Computed values

| crystal | space group | system | theory | remark | result |
|---|---|---|---|---|---|
| wurtzite AlN | - | (C<sub>N</sub> + Hf<sub>Al</sub>) complex, in its lowest form at each charge | hybrid DFT (HSE06) | not checked against measurements | lowest eigenvalue of the elastic dipole tensor in charge state 0 (positive for lattice expansion) 8.8 eV; middle principal value of the elastic dipole tensor P<sub>ij</sub> at q = 0 (positive = expands the crystal) 18.2 eV; highest principal component of the elastic dipole tensor, P<sub>max</sub> (charge state 0, positive for expansion of the host) 18.2 eV |
| cubic MgO | Fm-3m, No. 225 | (Li<sub>Mg</sub> + Ti<sub>Mg</sub>) complex, in its lowest form at each charge | DD-r2SCAN | the supercell may bias an open shell's anisotropy; not checked against measurements | lowest principal value of the force dipole tensor at defect charge q = -1, Fermi level at the top of the valence band (positive when it dilates the crystal) 3.8 eV; P<sub>2</sub> (principal elastic dipole components ordered P<sub>1</sub> ≤ P<sub>2</sub> ≤ P<sub>3</sub>, positive = expansive), q = -1, E<sub>F</sub> = E<sub>VBM</sub> 4.4 eV; P<sub>max</sub>(q = -1, E<sub>F</sub> = E<sub>VBM</sub>), largest eigenvalue of the elastic dipole tensor (positive = expansion) 6.3 eV |
| c-BN | - | (C<sub>N</sub> + C<sub>N</sub>) complex, in its lowest form at each charge | DFT (r2SCAN) | not checked against measurements | lowest principal value of the force dipole tensor at defect charge q = -1, Fermi level at the top of the valence band (positive when it dilates the crystal) 2.4 eV; P<sub>2</sub> (principal elastic dipole components ordered P<sub>1</sub> ≤ P<sub>2</sub> ≤ P<sub>3</sub>, positive = expansive), q = -1, E<sub>F</sub> = E<sub>VBM</sub> 11.8 eV; P<sub>max</sub>(q = -1, E<sub>F</sub> = E<sub>VBM</sub>), largest eigenvalue of the elastic dipole tensor (positive = expansion) 14.6 eV |
| Si2N2O | Cmc21 | interstitial Be, in the lowest form on its migration path | hybrid DFT (HSE06) | a rival form or path lies close; not checked against measurements | lowest principal value of the force dipole tensor at defect charge q = +2, Fermi level at the top of the valence band (positive when it dilates the crystal) -10.1 eV; P<sub>2</sub> (principal elastic dipole components ordered P<sub>1</sub> ≤ P<sub>2</sub> ≤ P<sub>3</sub>, positive = expansive), q = +2, E<sub>F</sub> = E<sub>VBM</sub> -1.5 eV; P<sub>max</sub>(q = +2, E<sub>F</sub> = E<sub>VBM</sub>), largest eigenvalue of the elastic dipole tensor (positive = expansion) 1.0 eV |
| monoclinic HfO<sub>2</sub> | - | (In<sub>Hf</sub> + Ti<sub>Hf</sub>) complex, in its lowest form at each charge | DD-r2SCAN | the pair may not be bound; the supercell may bias an open shell's anisotropy; not checked against measurements | lowest principal value of the force dipole tensor at defect charge q = -3, Fermi level at the top of the valence band (positive when it dilates the crystal) 5.5 eV; P<sub>2</sub> (principal elastic dipole components ordered P<sub>1</sub> ≤ P<sub>2</sub> ≤ P<sub>3</sub>, positive = expansive), q = -3, E<sub>F</sub> = E<sub>VBM</sub> 8.2 eV; P<sub>max</sub>(q = -3, E<sub>F</sub> = E<sub>VBM</sub>), largest eigenvalue of the elastic dipole tensor (positive = expansion) 21.0 eV |
| 4H-SiC | P6<sub>3</sub>mc, No. 186 | complex of vanadium on the Si site and interstitial F, in its lowest form at each charge | DD-r2SCAN | not checked against measurements | lowest eigenvalue of the elastic dipole tensor in charge state 0 (positive for lattice expansion) 14.3 eV; middle principal value of the elastic dipole tensor P<sub>ij</sub> at q = 0 (positive = expands the crystal) 14.9 eV; highest principal component of the elastic dipole tensor, P<sub>max</sub> (charge state 0, positive for expansion of the host) 16.6 eV |
| zinc-blende GaAs | F-43m, No. 216 | Os<sub>Ga</sub> center, in its lowest form at each charge | DFT (r2SCAN) | the spin is unsure | lowest principal value of the force dipole tensor at defect charge q = -1, Fermi level at the top of the valence band (positive when it dilates the crystal) -4.1 eV; P<sub>2</sub> (principal elastic dipole components ordered P<sub>1</sub> ≤ P<sub>2</sub> ≤ P<sub>3</sub>, positive = expansive), q = -1, E<sub>F</sub> = E<sub>VBM</sub> 1.6 eV; P<sub>max</sub>(q = -1, E<sub>F</sub> = E<sub>VBM</sub>), largest eigenvalue of the elastic dipole tensor (positive = expansion) 1.6 eV |
| HfZrO<sub>4</sub> | Pc, No. 7 | (Si<sub>Hf</sub> + W<sub>Hf</sub>) complex, an ordered alloy, in its lowest form at each charge | DFT (r2SCAN) | the supercell may bias an open shell's anisotropy; not checked against measurements | lowest principal value of the force dipole tensor at defect charge q = +1, Fermi level at the top of the valence band (positive when it dilates the crystal) -13.7 eV; P<sub>2</sub> (principal elastic dipole components ordered P<sub>1</sub> ≤ P<sub>2</sub> ≤ P<sub>3</sub>, positive = expansive), q = +1, E<sub>F</sub> = E<sub>VBM</sub> -3.4 eV; P<sub>max</sub>(q = +1, E<sub>F</sub> = E<sub>VBM</sub>), largest eigenvalue of the elastic dipole tensor (positive = expansion) 7.2 eV |
| rutile SnO<sub>2</sub> | - | Sc<sub>Sn</sub> center, in its lowest form at each charge | HSEsol | the supercell may bias an open shell's anisotropy; not checked against measurements | lowest principal value of the force dipole tensor at defect charge q = +1, Fermi level at the top of the valence band (positive when it dilates the crystal) -2.5 eV; P<sub>2</sub> (principal elastic dipole components ordered P<sub>1</sub> ≤ P<sub>2</sub> ≤ P<sub>3</sub>, positive = expansive), q = +1, E<sub>F</sub> = E<sub>VBM</sub> 5.9 eV; P<sub>max</sub>(q = +1, E<sub>F</sub> = E<sub>VBM</sub>), largest eigenvalue of the elastic dipole tensor (positive = expansion) 12.7 eV |
| zincite (ZnO) | - | (In<sub>Zn</sub> + N<sub>O</sub>) complex, in its lowest form at each charge | hybrid DFT (HSE06) | not checked against measurements | lowest eigenvalue of the elastic dipole tensor in charge state 0 (positive for lattice expansion) 6.5 eV; middle principal value of the elastic dipole tensor P<sub>ij</sub> at q = 0 (positive = expands the crystal) 7.1 eV; highest principal component of the elastic dipole tensor, P<sub>max</sub> (charge state 0, positive for expansion of the host) 7.1 eV |
| wurtzite GaN | P6<sub>3</sub>mc, No. 186 | (S<sub>N</sub> + V<sub>Ga</sub>) complex, in its lowest form at each charge | DFT (r2SCAN) | not checked against measurements | lowest principal value of the force dipole tensor at defect charge q = -1, Fermi level at the top of the valence band (positive when it dilates the crystal) 6.5 eV; P<sub>2</sub> (principal elastic dipole components ordered P<sub>1</sub> ≤ P<sub>2</sub> ≤ P<sub>3</sub>, positive = expansive), q = -1, E<sub>F</sub> = E<sub>VBM</sub> 9.8 eV; P<sub>max</sub>(q = -1, E<sub>F</sub> = E<sub>VBM</sub>), largest eigenvalue of the elastic dipole tensor (positive = expansion) 15.6 eV |
| zinc-blende GaSb | F-43m, No. 216 | (Si<sub>Sb</sub> + V<sub>Sb</sub>) complex, in its lowest form at each charge | DD-r2SCAN | not checked against measurements | lowest principal value of the force dipole tensor at defect charge q = +2, Fermi level at the top of the valence band (positive when it dilates the crystal) 4.3 eV; P<sub>2</sub> (principal elastic dipole components ordered P<sub>1</sub> ≤ P<sub>2</sub> ≤ P<sub>3</sub>, positive = expansive), q = +2, E<sub>F</sub> = E<sub>VBM</sub> 4.4 eV; P<sub>max</sub>(q = +2, E<sub>F</sub> = E<sub>VBM</sub>), largest eigenvalue of the elastic dipole tensor (positive = expansion) 5.1 eV |
| cubic Y<sub>2</sub>O<sub>3</sub> | - | (Ca<sub>Y</sub> + Zr<sub>Y</sub>) complex, in its lowest form at each charge | HSEsol | the supercell may bias an open shell's anisotropy; not checked against measurements | lowest principal value of the force dipole tensor at defect charge q = -1, Fermi level at the top of the valence band (positive when it dilates the crystal) -4.6 eV; P<sub>2</sub> (principal elastic dipole components ordered P<sub>1</sub> ≤ P<sub>2</sub> ≤ P<sub>3</sub>, positive = expansive), q = -1, E<sub>F</sub> = E<sub>VBM</sub> -3.0 eV; P<sub>max</sub>(q = -1, E<sub>F</sub> = E<sub>VBM</sub>), largest eigenvalue of the elastic dipole tensor (positive = expansion) 0.0 eV |
| hafnon (HfSiO<sub>4</sub>) | - | (La<sub>Hf</sub> + H<sub>i</sub>) complex, in its lowest form at each charge | DFT (r2SCAN) | not checked against measurements | lowest eigenvalue of the elastic dipole tensor in charge state 0 (positive for lattice expansion) 24.8 eV; middle principal value of the elastic dipole tensor P<sub>ij</sub> at q = 0 (positive = expands the crystal) 27.4 eV; highest principal component of the elastic dipole tensor, P<sub>max</sub> (charge state 0, positive for expansion of the host) 32.4 eV |
| β-Ga<sub>2</sub>O<sub>3</sub> | C2/m, No. 12 | (Fe<sub>Ga</sub> + Ge<sub>Ga</sub>) complex, in its lowest form at each charge | hybrid DFT (HSE06) | the supercell may bias an open shell's anisotropy; not checked against measurements | lowest principal value of the force dipole tensor at defect charge q = +1, Fermi level at the top of the valence band (positive when it dilates the crystal) -0.1 eV; P<sub>2</sub> (principal elastic dipole components ordered P<sub>1</sub> ≤ P<sub>2</sub> ≤ P<sub>3</sub>, positive = expansive), q = +1, E<sub>F</sub> = E<sub>VBM</sub> 1.0 eV; P<sub>max</sub>(q = +1, E<sub>F</sub> = E<sub>VBM</sub>), largest eigenvalue of the elastic dipole tensor (positive = expansion) 2.0 eV |
| α-quartz GeO<sub>2</sub> | - | (Al<sub>Ge</sub> + V<sub>O</sub>) complex, in its lowest form at each charge | DFT (r2SCAN) | not checked against measurements | lowest principal value of the force dipole tensor at defect charge q = +1, Fermi level at the top of the valence band (positive when it dilates the crystal) -9.8 eV; P<sub>2</sub> (principal elastic dipole components ordered P<sub>1</sub> ≤ P<sub>2</sub> ≤ P<sub>3</sub>, positive = expansive), q = +1, E<sub>F</sub> = E<sub>VBM</sub> 0.5 eV; P<sub>max</sub>(q = +1, E<sub>F</sub> = E<sub>VBM</sub>), largest eigenvalue of the elastic dipole tensor (positive = expansion) 5.2 eV |